DFT results

At the HSE level, a 2D form of MoPBr (remark: doubtful) shows an electron affinity of 3.01 eV.

According to rev-vdW-DF2, a 2D form of monoclinic PbNiI<sub>4</sub> [C2/m, No. 12] (2 layers) has a mean distance to the closest neighbouring atom of 2.861 Å, a thickness between the outermost atoms of 10.08 Å and a mean spacing of neighbouring layers of 6.561 Å.

At the GGA-PBE level, the tetragonal NiFe(1 1 0) surface [P4mm, No. 99] (3.5 Å film) shows a WF of 4.53 eV.

At the HSE06@PBE level, the (100) surface of Li2HfO3 [C2/m] (18.7 Å film) shows a VBM depth below vacuum of 7.16 eV.

At the r²SCAN level, TaW2N3 [P-6m2] shows a D(E) averaged from about 0.4 eV below to about 0.4 eV above E<sub>F</sub> of 0.445 states/eV per atom.

At the GGA-PBE level, a Mo dopant on a Mn site (Mo<sub>Mn</sub>) in tetragonal BaMn<sub>2</sub>Sb<sub>2</sub> [I4/mmm, No. 139] (25% Mo) (remark: not the ground state) shows a D(E) averaged from about 0.4 eV below to about 0.4 eV above E<sub>F</sub> of 0.684 states/eV per atom, a spin polarization near the Fermi level of -22.32 %, a net magnetic moment of the simulation cell (spin only) of 9.915 μ_B and a highest spin magnetic moment among all atomic sites of 3.502 μ_B.

According to rSCAN, neutral antisite As on the Sb sublattice (As<sub>Sb</sub>) (site 1 of 3) in monoclinic In<sub>5</sub>GaAs<sub>3</sub>Sb<sub>3</sub> [Pm, No. 6] (24-atom cell, from the pure elements) (remark: doubtful: it includes the strain energy of another functional's geometry) has an E<sub>form</sub> of -0.38 eV.

At the rev-vdW-DF2 level, a neutral vacancy on the S sublattice (V<sub>S</sub>) (site 2 of 3) in a sheet of Sn<sub>3</sub>SiS<sub>8</sub> (24-atom cell) (remark: doubtful) shows an electron affinity of 5.57 eV.